First-principles data

Lithium incorporated on the germanium sublattice (Li<sub>Ge</sub>) in inverse Heusler Fe<sub>2</sub>CoGe (1 out of 8) was studied in r²SCAN, where its DOS within ~0.4 eV of E<sub>F</sub> equals 0.634 states/eV per atom, its spin polarization ratio near the Fermi energy equals -33.91 %, its total spin magnetic moment of the cell equals 45.9 μ_B and its largest local spin magnetic moment μ<sub>spin</sub> equals 2.777 μ_B. A neutral vacant platinum site (Va<sub>Pt</sub>) (next to 2 Al, 2 Mo, 2 Nb and 6 Pt) in NbMo<sub>2</sub>Pt<sub>4</sub>Al<sub>4</sub> (space group Cm) (33-atom supercell, referenced to the pure elements) was studied in LDA (remark: doubtful: it includes the strain energy of another functional's geometry), where its formation energy equals 2.50 eV. Within HSE, ordered Hf<sub>1.5</sub>Zr<sub>0.5</sub>Pt<sub>2</sub>GaBi (space group C2) is found to have a conduction-band effective mass of 0.64 mₑ. Within r2SCAN+SOC, a neutral vacant nitrogen site (Va<sub>N</sub>) in Hf<sub>3</sub>GaN (space group Cmcm) (30-atom simulation cell) is found to have a DOS within ~0.4 eV of E<sub>F</sub> of 0.535 states/eV per atom. Within PET-OMat-S (machine-learned potential), niobium incorporated on the titanium sublattice (Nb<sub>Ti</sub>) (next to 12 Ti) in Ti<sub>4</sub>Zn (space group I4/mmm) (1 out of 20) is found to have a substitutional energy of 0.21 eV. A thin film exposing the (010) face of IrAsTe (thickness ≈ 12 Å, Se substituted for the outermost Te) was studied in GGA-PBEsol, where its ionization potential equals 5.36 eV. The (10-10) surface of CrGe (space group P6/mmm) (5.7 Å film) was studied in PET-OMat-S (machine-learned potential), where its surface energy σ equals 1.66 J m-2. Within AM05, a thin film exposing the (11-20) face of CaGe<sub>2</sub> (thickness ≈ 10 Å, Ba substituted for the outermost Ca) is found to have a work function φ of 1.85 eV. Within GGA-PBEsol, CsCl-type PdCu is found to have a DOS within ~0.4 eV of E<sub>F</sub> of 1.136 states/eV per atom. Within r²SCAN, ordered Mg<sub>0.5</sub>Zn<sub>0.5</sub>La(110) (space group P4/mmm) (film thickness 8.0 Å) is found to have a surface energy σ of 0.85 J m-2. A neutral vacant nitrogen site (Va<sub>N</sub>) (site 2 of 5) in Ta<sub>3</sub>W<sub>5</sub>C<sub>3</sub>N<sub>5</sub> (space group Pm) (32-atom supercell, referenced to the pure elements) was studied in HSE (remark: doubtful: it includes the strain energy of another functional's geometry), where its formation energy equals 1.13 eV. Within GGA-PBEsol, ordered Sn<sub>0.375</sub>Si<sub>0.625</sub> (space group P3m1) (remark: doubtful) is found to have a DOS within ~0.4 eV of E<sub>F</sub> of 0.198 states/eV per atom. IrRh<sub>2</sub> (space group I4<sub>1</sub>/amd) was studied in PET-MAD-S 1.6 (machine-learned potential), where its atomic volume equals 13.9 Å³ per atom. AcOBr(100) (space group P4/nmm) (film thickness 8.5 Å) was studied in HSE, where its average nearest-neighbour interatomic distance equals 2.681 Å, its extent of the slab's atomic coordinates along the surface normal equals 6.620 Å and its shortest nearest-neighbor distance equals 2.346 Å. Within r²SCAN, a 2D form of ordered MoS<sub>0.5</sub>SeTe<sub>0.5</sub> is found to have a lattice constant a of 3.342 Å, a unit-cell parameter b of 5.769 Å and an out-of-plane distance between the outermost atoms of 3.578 Å. Bismuth incorporated on the tellurium sublattice (Bi<sub>Te</sub>) (site 1 of 6) in TiMo<sub>3</sub>S<sub>2</sub>Te<sub>6</sub> (space group P3m1) (1 out of 24) was studied in LDA, where its DOS within ~0.4 eV of E<sub>F</sub> equals 0.310 states/eV per atom. Within r2SCAN+rVV10, BaMnFeAs<sub>2</sub> (space group I-4m2) (remark: doubtful: the run may have ended in a false, metastable or unconverged electronic or spin state) is found to have a DOS within ~0.4 eV of E<sub>F</sub> of 0.657 states/eV per atom and a spin polarization ratio near the Fermi energy of -27.04 %. Selenium incorporated on the carbon sublattice (Se<sub>C</sub>) (site 1 of 2) in epsilon-W<sub>2</sub>C (1 out of 9) was studied in r²SCAN, where its lattice constant a equals 5.357 Å, its unit-cell parameter c equals 4.790 Å, its doped-site bond distance d<sub>avg</sub>, averaged over the 6 nearest neighbours equals 2.428 Å and its per-atom volume change ΔV/V<sub>0</sub> equals 5.673 %. Hf<sub>2</sub>Co<sub>2</sub>In(100) (space group P4/mbm) (film thickness 3.5 Å) was studied in GGA-PBEsol, where its surface energy σ equals 1.96 J m-2. A neutral interstitial hydrogen atom (H<sub>i</sub>) in Pd<sub>2</sub>InO<sub>4</sub> (space group I4<sub>1</sub>/a) (28-atom simulation cell) was studied in HSE, where its DOS within ~0.4 eV of E<sub>F</sub> equals 0.135 states/eV per atom. Within r²SCAN, P substituting for C in Ta2CN (space group P-6m2) (1 in 8) is found to have a substitutional energy of 0.46 eV. Within r²SCAN, MnIr<sub>3</sub>Al<sub>2</sub> (space group P-3m1) is found to have an elastic constant C<sub>13</sub> of 137.8 GPa, an elastic constant C<sub>33</sub> of 435.4 GPa, an elastic constant C<sub>44</sub> of 117.2 GPa, a largest local spin magnetic moment μ<sub>spin</sub> of 3.832 μ_B, a Poisson's ratio (Voigt–Reuss–Hill average) of 0.277 and a polycrystalline longitudinal sound velocity of 5.401 km s⁻¹. Within PET-MAD-S 1.6 (machine-learned potential), Ta<sub>2</sub>W<sub>6</sub>NbMo (space group Amm2) is found to have an atomic volume of 16.5 Å³ per atom. Lithium incorporated on the tungsten sublattice (Li<sub>W</sub>) in tungstenite (WS<sub>2</sub>) (space group P6<sub>3</sub>/mmc) (1 out of 8) was studied in LDA (remark: doubtful), where its total spin magnetic moment of the cell equals 0.159 μ_B and its largest local spin magnetic moment μ<sub>spin</sub> equals 0.020 μ_B. A 2D form of ordered W<sub>0.5</sub>Mo<sub>0.5</sub>Te<sub>2</sub> (space group Cmm2) (layer number N = 1) was studied in HSE, where its calculated minimum vertical band gap equals 1.479 eV and its hole conductivity effective mass (directional harmonic mean) equals 0.467 mₑ. Within PET-MAD-S 1.6 (machine-learned potential), Hf2Zr2Se4Te3S (space group Cm) (remark: doubtful: it includes the strain energy of another functional's geometry) is found to have an enthalpy of formation of -1.39 eV/atom. Within rev-vdW-DF2, nitrogen incorporated on the sulfur sublattice (N<sub>S</sub>) (site 2 of 3) in TaSnS<sub>3</sub>Se (space group P3m1) (1 out of 12) (remark: doubtful: it includes the strain energy of another functional's geometry) is found to have a substitutional energy of 2.26 eV. Tantalum incorporated on the molybdenum sublattice (Ta<sub>Mo</sub>) (site 1 of 3) in Mo<sub>3</sub>VS<sub>3</sub>Te<sub>5</sub> (space group P1) (1 out of 6) was studied in r2SCAN+rVV10, where its lattice constant a equals 3.431 Å, its unit-cell parameter b equals 5.949 Å, its unit-cell parameter c equals 13.72 Å, its doped-site bond distance d<sub>avg</sub>, averaged over the 6 nearest neighbours equals 2.609 Å and its per-atom volume change ΔV/V<sub>0</sub> equals 0.761 %. A neutral vacant sodium site (Va<sub>Na</sub>) in ordered Cs<sub>0.5</sub>Na<sub>0.5</sub>MgSb (space group P4mm) (24-atom supercell, referenced to the pure elements) was studied in mBEEF (remark: doubtful: it includes the strain energy of another functional's geometry), where its formation energy equals 1.30 eV. Within r²SCAN, nickel incorporated on the silicon sublattice (Ni<sub>Si</sub>) in Ru<sub>2</sub>Si (space group Pnma) (1 out of 8) is found to have a lattice constant a of 5.216 Å, a unit-cell parameter b of 4.005 Å, a unit-cell parameter c of 7.431 Å, a doped-site bond distance d<sub>avg</sub>, averaged over the 10 nearest neighbours of 2.566 Å and a per-atom volume change ΔV/V<sub>0</sub> of -0.360 %. A neutral interstitial hydrogen atom (H<sub>i</sub>) in Zr<sub>6</sub>ZnSb<sub>2</sub> (space group P31m) (27-atom simulation cell) was studied in GGA-PBEsol, where its DOS within ~0.4 eV of E<sub>F</sub> equals 0.648 states/eV per atom. The (010) surface of Cu2HgSiSeTe3 (space group Cm) (12.8 Å film) was studied in HSEsol (remark: doubtful: it includes the strain energy of another functional's geometry), where its surface energy σ equals 0.51 J m-2.